DFT results

MoIr2Al in P4/mmm by GGA-PBEsol (remark: without LO-TO splitting) => maximum zone-center phonon frequency (no LO-TO splitting) 370 cm⁻¹
NiVBaAs$_{2}$ in I$\bar{4}$m2 by r²SCAN (remark: without LO-TO splitting) => maximum zone-center phonon frequency (no LO-TO splitting) 311 cm⁻¹
Zn2GeTe4 in I-42m by GGA-PBEsol (remark: without LO-TO splitting) => maximum zone-center phonon frequency (no LO-TO splitting) 220 cm⁻¹
CaRuGa2 in Pnma by GGA-PBEsol (remark: without LO-TO splitting) => maximum zone-center phonon frequency (no LO-TO splitting) 266 cm⁻¹
InY$_{4}$Se$_{3}$ in I4/mmm by GGA-PBEsol (remark: without LO-TO splitting) => maximum zone-center phonon frequency (no LO-TO splitting) 213 cm⁻¹
AuPdSb$_{2}$ in P$\bar{3}$m1 by MACE-MPA-0 (machine-learned potential) (remark: without LO-TO splitting) => maximum zone-center phonon frequency (no LO-TO splitting) 150 cm⁻¹
AlCuMg$_{2}$ in P4mm by GGA-PBEsol (remark: without LO-TO splitting) => maximum zone-center phonon frequency (no LO-TO splitting) 258 cm⁻¹
Ti8Ta in I4/mmm by MACE-MPA-0 (machine-learned potential) (remark: doubtful: it relaxed to a cell whose proportions differ from the given one's by over 8%; without LO-TO splitting) => maximum zone-center phonon frequency (no LO-TO splitting) 178 cm⁻¹
AlSc$_{2}$Y$_{2}$N$_{5}$ in C2/m by GGA-PBEsol (remark: without LO-TO splitting) => maximum zone-center phonon frequency (no LO-TO splitting) 614 cm⁻¹
TiHf$_{2}$C$_{2}$ in C2/m by PET-OMat-S (machine-learned potential) (remark: without LO-TO splitting) => maximum zone-center phonon frequency (no LO-TO splitting) 626 cm⁻¹
Mo$_{5}$NbTa$_{2}$ in I4/mmm by SevenNet-l3i5 (machine-learned potential) (remark: without LO-TO splitting) => maximum zone-center phonon frequency (no LO-TO splitting) 200 cm⁻¹
InZrSc in P6$_{3}$/mmc by GGA-PBEsol (remark: without LO-TO splitting) => maximum zone-center phonon frequency (no LO-TO splitting) 230 cm⁻¹
ordered In$_{0.2}$Al$_{0.8}$As$_{0.6}$Sb$_{0.4}$ in C2 by PET-OMat-S (machine-learned potential) (remark: without LO-TO splitting) => maximum zone-center phonon frequency (no LO-TO splitting) 331 cm⁻¹
CuAgW in I4mm by SevenNet-l3i5 (machine-learned potential) (remark: without LO-TO splitting) => maximum zone-center phonon frequency (no LO-TO splitting) 239 cm⁻¹
CoMoVTi in P4mm by GGA-PBEsol (remark: without LO-TO splitting) => maximum zone-center phonon frequency (no LO-TO splitting) 321 cm⁻¹
CaSiN$_{2}$ (calcium silicon nitride) in I$\bar{4}$2d by PET-OMat-S (machine-learned potential) (remark: without LO-TO splitting) => maximum zone-center phonon frequency (no LO-TO splitting) 886 cm⁻¹
NiRu$_{4}$Hf$_{5}$ in P4/mmm by MACE-MPA-0 (machine-learned potential) (remark: without LO-TO splitting) => maximum zone-center phonon frequency (no LO-TO splitting) 200 cm⁻¹
SnAuPt$_{4}$ in P2$_{1}$/m by GGA-PBEsol (remark: without LO-TO splitting) => maximum zone-center phonon frequency (no LO-TO splitting) 176 cm⁻¹
MoNb$_{7}$ in I4/mmm by MACE-MPA-0 (machine-learned potential) (remark: without LO-TO splitting) => maximum zone-center phonon frequency (no LO-TO splitting) 223 cm⁻¹
Al$_{4}$Pd$_{5}$Ta in P4/mmm by GGA-PBEsol (remark: without LO-TO splitting) => maximum zone-center phonon frequency (no LO-TO splitting) 326 cm⁻¹
In$_{7}$Ir$_{2}$Ca in I4/mmm by MACE-MPA-0 (machine-learned potential) (remark: without LO-TO splitting) => maximum zone-center phonon frequency (no LO-TO splitting) 183 cm⁻¹
Mg$_{4}$Ca$_{3}$ in I4/mmm by GGA-PBEsol (remark: without LO-TO splitting) => maximum zone-center phonon frequency (no LO-TO splitting) 218 cm⁻¹
RuNi2Ga3 in P4/mmm by MACE-MPA-0 (machine-learned potential) (remark: without LO-TO splitting) => maximum zone-center phonon frequency (no LO-TO splitting) 205 cm⁻¹
AlAuTa in P4/nmm by PET-OMat-S (machine-learned potential) (remark: without LO-TO splitting) => maximum zone-center phonon frequency (no LO-TO splitting) 255 cm⁻¹
NiIr$_{4}$W$_{5}$ in P4/mmm by PET-OMat-S (machine-learned potential) (remark: without LO-TO splitting) => maximum zone-center phonon frequency (no LO-TO splitting) 217 cm⁻¹
Zn$_{3}$AuSr in I4mm by PET-OMat-S (machine-learned potential) (remark: without LO-TO splitting) => maximum zone-center phonon frequency (no LO-TO splitting) 166 cm⁻¹
InAu$_{2}$Ni in I4/mmm by GGA-PBEsol (remark: without LO-TO splitting) => maximum zone-center phonon frequency (no LO-TO splitting) 175 cm⁻¹
Co$_{5}$TaTi$_{6}$ in Immm by r²SCAN (remark: doubtful; without LO-TO splitting) => maximum zone-center phonon frequency (no LO-TO splitting) 302 cm⁻¹
MnCuBaSe$_{3}$ in Cmcm by GGA-PBEsol (remark: without LO-TO splitting) => maximum zone-center phonon frequency (no LO-TO splitting) 209 cm⁻¹
ordered Ga$_{0.8}$Al$_{0.2}$P$_{0.6}$Sb$_{0.4}$ in Cm by PET-OMat-S (machine-learned potential) (remark: without LO-TO splitting) => maximum zone-center phonon frequency (no LO-TO splitting) 406 cm⁻¹
Sc3Ru2Au in P4/mmm by MACE-MPA-0 (machine-learned potential) (remark: without LO-TO splitting) => maximum zone-center phonon frequency (no LO-TO splitting) 289 cm⁻¹
InFeHf$_{2}$ in P4/mmm by GGA-PBEsol (remark: without LO-TO splitting) => maximum zone-center phonon frequency (no LO-TO splitting) 199 cm⁻¹